1. C$_4$CoSc$_3$ (space group Immm, #71): r2SCAN elastic constant (C11) 320 GPa, elastic constant (C12) 114 GPa, elastic constant (C13) 102 GPa, elastic constant (C22) 372 GPa, elastic constant (C23) 76.8 GPa, elastic constant (C33) 366 GPa